DFT results

At the r2SCAN level, vacancy-trapped argon in Pd (space group Fm-3m, no. 225) (Ar adjacent to 12 Pd) (remark: run without spin, though r2SCAN would give the crystal moments) shows a vibrational energy ħω of Ar in the fixed host (lowest of three modes) of 24 meV, a vibrational energy ħω of Ar in the fixed host (middle of three modes) of 24 meV and a vibrational energy ħω of Ar in the fixed host (highest of three modes) of 24 meV. According to r2SCAN, Ar migration by the interstitial mechanism in RuO2 (space group P42/mnm) (at the highest saddle for diffusion in three dimensions, Ar next to 4 Ru and 6 O, host O displaced off the lattice sites) (remark: run without spin, though r2SCAN would give the crystal moments) has a vibrational energy ħω of Ar in the fixed host (lower of two modes across the path) of 33 meV and a vibrational energy ħω of Ar in the fixed host (higher of two modes across the path) of 51 meV.